## MgRuIrSn [F-43m], (110) facet, d_slab = 6.7 Å
HSE06 hybrid DFT results
theoretical VBM–CBM gap: 0.00 eV

## Fe3PtNi2 [Pmma], (100) facet, d_slab = 3.6 Å
DFT (PBEsol) results
vacuum work function: 4.84 eV

## Cd5HgS6 [P2], substitutional N impurity at the S site (next to 4 Cd), 1 of 12 replaced
HSE06 hybrid DFT results
remark: doubtful: it includes the strain energy of another functional's geometry
substitutional energy: 4.72 eV

## LiSn3BiTe5 [R3m]
rev-vdW-DF2 results
effective mass of electrons: 0.23 m₀

## Li2TeI6 [R-3], 2D sheet, number of layers: 2
r2SCAN+D3(BJ) results
cleavage energy: 0.21 J/m^2

## HfTiGe [P4/nmm], neutral vacant Hf site, 24-atom supercell, elemental reference states
HSE06 hybrid DFT results
remark: doubtful: it includes the strain energy of another functional's geometry
ΔE_f: 4.30 eV

## K2MgH4 [I4/mmm], (100) facet, d_slab = 10.0 Å
optB88-vdW results
ionisation energy: 3.66 eV

## Pd3Te2 [Cmcm], (110) facet, d_slab = 14.8 Å
r2SCAN meta-GGA results
electronic DOS in a window of about ±0.2 eV centered on the Fermi energy: 0.553 states/eV per atom

## CaAu2SiSe4 [I222]
PBEsol+D3(BJ) results
theoretical VBM–CBM gap: 0.20 eV

## Hg3Zn4Te7 [P1], In substituting for Zn (site 2 of 4), 1 in 8
BLYP results
remark: doubtful: it includes the strain energy of another functional's geometry
substitutional energy: 0.49 eV

## VMo3 [Immm], (010) facet, d_slab = 8.7 Å
HSE06 hybrid DFT results
vacuum work function: 4.64 eV

## ZrNi2Ga, (110) surface slab, ~8 Å thick, outermost Ga replaced by Al
AM05 results
electronic DOS in a window of about ±0.2 eV centered on the Fermi energy: 0.581 states/eV per atom

## CaAg3Ga3 [P21/m], (001) facet, d_slab = 8.9 Å
HSE06 hybrid DFT results
remark: doubtful: it includes the strain energy of another functional's geometry
specific surface energy: 0.83 J/m^2

## CaY2ZrO6 [R3], substitutional Ba impurity at the Y site (site 2 of 2), 1 of 8 replaced
MGGAC results
cell spin magnetic moment: 0.997 μ_B
largest local spin magnetic moment μ_spin: 0.120 μ_B

## Hf6TiN7 [R-3m], substitutional Se impurity at the N site (site 1 of 4), Se doping level: 14.3%
r2SCAN meta-GGA results
a-axis lattice constant: 3.224 Å
unit-cell parameter c: 57.60 Å
⟨d_NN⟩ (dopant site, 6-fold coordination): 2.706 Å
relative change in mean atomic volume: 9.109 %

## MgHf4In5 [P4/mmm]
r2SCAN+D3(BJ) results
volume per atom: 21.2 Å3/atom

## ordered Sr0.5Ca0.5Mg3 [P4/mmm]
MS1 results
remark: doubtful: it includes the strain energy of another functional's geometry
formation energy from the elements: 0.00 eV per atom

## TiMoSi [P-62m], (10-10) facet, d_slab = 17.8 Å
HSE06 hybrid DFT results
remark: doubtful: it includes the strain energy of another functional's geometry
specific surface energy: 2.55 J/m^2

## AgZn4 [I4/mmm], neutral vacant Zn site (next to 12 Zn), 25-atom host supercell
SOGGA results
electronic DOS in a window of about ±0.4 eV centered on the Fermi energy: 0.271 states/eV per atom

## Y6GaAs2Se3 [C2/m], neutral C interstitial, 36-atom host supercell
v2-sregTM results
electronic DOS in a window of about ±0.4 eV centered on the Fermi energy: 0.282 states/eV per atom

## K2GeF6 [P-3m1], neutral K vacancy, 27-atom cell
DFT (PBEsol) results
average nearest-neighbor outward relaxation at the defect site: 0.048 Å
largest atomic shift in the host crystal: 0.195 Å

## Mg2La8In [C2/m], (001) facet, d_slab = 15.2 Å
HSE06 hybrid DFT results
remark: doubtful: it includes the strain energy of another functional's geometry
specific surface energy: 0.92 J/m^2

## Cs2SrCdAs2 [P-4m2]
PBEsol+D3 results
volume per atom: 33.4 Å3/atom

## Pt3B2 [R-3c]
PET-OMAD-S (machine-learned potential) results
elastic constant C44: 125.0 GPa
ν_H: 0.353
longitudinal acoustic velocity (polycrystalline average): 4.697 km s⁻¹
v_t (polycrystal): 2.238 km s⁻¹
Debye temperature (elastic): 326.5 K

## ScGeTe, (100) surface slab, with a thickness of about 10 Å, orientation given in the ordered crystal's own axes
HSE06 hybrid DFT results
vacuum work function: 4.49 eV

## strontium dithionate [R3], 2D sheet, number of layers: 3
DFT (PBEsol) results
remark: doubtful
ionisation energy: 8.14 eV

## TiTa2Sb [P42/mmc], Mo substituting for Ti, 1 in 8
SevenNet-0 (machine-learned potential) results
substitutional energy: 0.48 eV

## NbWMo3 [I4mm], (100) facet, d_slab = 9.5 Å
HSE06 hybrid DFT results
theoretical VBM–CBM gap: 0.00 eV

## TiRu2Si [Fm-3m]
PET-OMAD-S (machine-learned potential) results
volume per atom: 13.1 Å3/atom

## TiPt4Se10 [P-3m1]
r2SCAN meta-GGA results
electronic DOS in a window of about ±0.4 eV centered on the Fermi energy: 0.221 states/eV per atom

## GaAl3As2Sb2 [P-4m2], substitutional Si impurity at the Ga site, 1 of 4 replaced
r2SCAN+SOC results
theoretical largest gap near E_F: 0.877 eV
theoretical E_LUMO − E_HOMO: 0.000 eV

## Li2YO6I [R-3], (11-20) facet, d_slab = 5.1 Å
SG4 results
theoretical VBM–CBM gap: 1.41 eV